DFT results

According to DFT (r2SCAN), the (010) surface of Fe4Pd3Ni (space group C2/m) (4.1 Å film) has a work function of 4.34 eV.

At the DFT (r2SCAN) level, a (11-20) slab of AcScTeO6 (space group P312, #149) (5.4-Å-thick slab) shows a calculated band gap of 2.82 eV.

At the hybrid DFT (HSE06) level, a (11-20) slab of InGa2AlO6 (space group R-3, #148) (7.8-Å-thick slab) shows an electron affinity of 4.52 eV.

At the DFT (r2SCAN) level, a neutral F interstitial defect in Sr2HfTiO6 (space group C2/m, #12) (30 atoms per supercell) shows a largest shift of a host atom of 1.931 Å.